First-principles data

We ran r2SCAN+U on Ba3Cr2O8 (space group C2) and found that its density is 5.24 g/cm³. In experiments on Ba3Cr2O8 (hexagonal, R-3m), the density is 5.25 g/cm³ (298 K). When tetragonal AuCl3Cs perovskite (space group No. 139) is calculated with HSEsol, the calculated minimum vertical gap between the valence and conduction bands is 1.57 eV, the calculated E_gap with SO coupling is 1.50 eV, the density is 4.84 g/cm³ and the energy above the lowest-energy combination of other phases is -11 meV atom⁻¹.